crystal	space group	measured	theory	result
orthorhombic RbMnZrF7	Cmcm	-	r2SCAN+U	density 3.99 g/cm³; energy above competing phases -7 meV/atom
2H-LiTaSe2	P63/mmc	-	r²SCAN	density 7.97 g/cm³; cohesive energy 4.80 eV/atom
hexagonal Li2PtP	P63/mmc	-	r²SCAN	density 6.75 g/cm³; cohesive energy 3.87 eV/atom; states at Fermi level 0.25 per eV per atom
hexagonal Be3VN3	P-6m2	-	GGA-PBE	density 3.89 g/cm³; energy above competing phases 38 meV/atom; cohesive energy 5.68 eV/atom
RbCuCrS3	Cmcm	-	r²SCAN	density 3.91 g/cm³; energy above competing phases 51 meV/atom; cohesive energy 3.73 eV/atom; states at Fermi level 0.55 per eV per atom
tetragonal TlNi2S2	I4/mmm	-	r2SCAN+rVV10	density 7.18 g/cm³; energy above competing phases 53 meV/atom; cohesive energy 4.06 eV/atom; states at Fermi level 0.76 per eV per atom
HfGaSi	Cmcm	-	r²SCAN	density 9.07 g/cm³; energy above competing phases 42 meV/atom; cohesive energy 5.15 eV/atom; states at Fermi level 0.36 per eV per atom
orthorhombic MoMn4B5	Cmcm	-	r²SCAN	density 6.88 g/cm³; energy above competing phases 36 meV/atom; cohesive energy 5.39 eV/atom; states at Fermi level 0.30 per eV per atom
triclinic NiMn2Cl6	P-1	-	r2SCAN+U	density 3.25 g/cm³
hexagonal CsNbI3	P63/mmc	-	GGA-PBE	density 4.89 g/cm³; cohesive energy 3.10 eV/atom
tetragonal BaCuO2	I4/mmm	-	r²SCAN	density 6.30 g/cm³; energy above competing phases 77 meV/atom; cohesive energy 4.69 eV/atom; states at Fermi level 0.28 per eV per atom
tetragonal SrRh2Sb2	P4/nmm	-	r²SCAN	density 8.06 g/cm³; energy above competing phases -24 meV/atom; cohesive energy 4.34 eV/atom; states at Fermi level 0.505 per eV per atom
tetragonal Ba3Mo2O6	I4/mmm	-	r2SCAN+U	density 6.47 g/cm³; energy above competing phases 125 meV/atom; states at Fermi level 0.24 per eV per atom
cubic SBr3Cl	I-43m	-	r2SCAN+rVV10	density 3.66 g/cm³; cohesive energy 1.82 eV/atom
A-type Y2O3	P-3m1	Y2O3 (Ia-3): cohesive energy 6.92 eV per atom; Y2O3 (cubic, Ia-3): density 5.03 g/cm³ (theoretical density)	r²SCAN	density 5.54 g/cm³; energy above competing phases 55 meV/atom; cohesive energy 7.17 eV/atom
rhombohedral Nb2Ni3Al	R-3m	-	r²SCAN	density 8.05 g/cm³; energy above competing phases 4 meV/atom; cohesive energy 5.44 eV/atom; states at Fermi level 0.86 per eV per atom